| Crystal | Functional | Remark | Result |
|---|---|---|---|
| Ga–As–Te glass (13 at.% Ga, 21 at.% As and 66 at.% Te) | a learned potential | - | density 5.366 g/cm³; number density 29.645 atoms/nm³; mean coordination 2.650 |
| amorphous Nb32Ba9Te59 oxide | r2SCAN+rVV10 | a learned potential made the glass | density 5.10 g/cm³ |
| SiAlPOx glass (Si:Al:P = 54:28:18) | r2SCAN+rVV10 | a learned potential made the glass | density 2.287 g/cm³; Young's modulus 66.107 GPa; mean coordination of the cations 4.029; mean bond length 1.644 Å; formation energy -2.887 eV/atom |
| Ge–As–Te glass (10 at.% Ge, 13 at.% As and 77 at.% Te) | r2SCAN+rVV10 | a learned potential made the glass | density 5.49 g/cm³ |